Computed values

MgS2 [R-3m], (11-20) surface, 21.9 Å film
functional: PET-OMAD-S (machine-learned potential)
γ$_{surf}$: 0.65 J/m²

marcasite-type P$_2$Ru(100) surface, 12.8 Å thin film
functional: DFT-PBEsol
γ$_{surf}$: 2.76 J/m²